Computed values

Formula & Symmetry & Case & Method & Remark & Result \\
\hline
crystalline InGaZnO$_{4}$ (R3m) at a substitutional Ce doping level of 1.4×10²¹/cm³ (Ga-site fraction 11.1%) & - & crystal with Ga and Zn in separate layers, periodic array of neutral dopants, at the undoped r2SCAN lattice, no spin-orbit coupling & DFT-r2SCAN & not checked against measurements; dopant states pin the Fermi level, so the carrier count is an estimate & mean energy of the minority-spin Ce f level in the conduction band (above the valence band edge) 3.97 eV; bottom of the minority-spin Ce f level in the conduction band (above the valence band edge) 3.70 eV; top of the minority-spin Ce f level in the conduction band (above the valence band edge) 4.68 eV; filling of the minority-spin Ce f level in the conduction band 0.0 %; share on Ce of the minority-spin Ce f level in the conduction band 87 % \\
single Si atom adsorbed on the (11$\bar{2}$0) surface (Nb/Si termination) of C40-structured NbSi$_{2}$ & - & ideal cut, lowest-energy termination & DFT-r2SCAN & not checked against measurements; this ideal face wouldn't be stable in equilibrium & 300 °C effective formation energy referred to the bulk crystal at stoichiometry -0.49 eV \\
free-standing Hf$_{0.5}$Zr$_{0.5}$O$_{2}$ slab (parent phase: monoclinic P21/c, orientation: (100), cation layers: 6) & - & Hf and Zr in alternate planes, at -3% biaxial strain, bare & r2SCAN+rVV10 & not checked against measurements & mean cation–O bond length for 2-coordinate O at the surface 1.98 Å; average Bader charge on surface O atoms bonded to 2 cations -1.23 e; mean cation–O bond length for 4-coordinate O at the surface 2.20 Å; average Bader charge on surface O atoms bonded to 4 cations -1.37 e \\
HfAu & P4/nmm & r2SCAN structure & PBEsol + Boltzmann transport with a constant mean free path & the same calculation in r2SCAN missed its lab check; a component's sign depends on the scattering that is assumed & 295 K ordinary Hall coeff. (low field, B along a, − for electrons, + for holes) 1.17 ×10⁻¹⁰ m³/C; ordinary weak-field Hall coefficient at 295 K with the field along the c axis (negative for electron-like carriers) 0.627 ×10⁻¹⁰ m³/C; direction-averaged ordinary low-field Hall coefficient R$_{H}$ at 295 K (negative for electrons) 0.987 ×10⁻¹⁰ m³/C \\
amorphous-phase HfSiO$_{4}$ & - & reaction Hf-O + HCl → Hf-Cl + H-O of one molecule with one Hf-O bond, at one 1.99 Å bond picked for a low transition state, with the attacked Hf bonded to 5 O, and the leaving O to 1 Si and 1 Hf at an angle of 109° to the bond & PBE0-D3(BJ) on r2SCAN+rVV10 geometries & a learned potential made the glass & computed gamma-point energy gap of the simulation cell before exposure to the molecule 6.72 eV; computed Γ-point band gap of the supercell in the pre-reaction complex 6.75 eV \\
an extra F atom in amorphous Ta2N & - & mean over cells, without zero-point energy & PBEsol on rescaled r2SCAN geometries & not checked against measurements; a cell of the glass isn't fully settled; a most stable site has a host atom moved to another place, and a lower one may have been missed; a learned potential made the glass & energy of solution per solute atom at the most favorable site with respect to gas-phase F$_{2}$ -3.60 eV \\
B-Ta2O5 & C2/c & Se on O's site, on the 8f site with 2 Ta neighbours at a mean 1.92 Å & r2SCAN with HSE06 band edges & an unsure finite-size correction; the host's gap is unsure & trap level E$_{t}$ − E$_{v}$ (+6/+4) 1.83 eV; trap depth E$_{c}$ − E$_{t}$ (+6/+4) 2.91 eV \\
gaseous AsH2(CF3) & - & name: (trifluoromethyl)arsine & CCSD(T)//ωB97X-D3(BJ) & - & vertical ionization energy 10.93 eV; adiabatic ionization potential 10.11 eV \\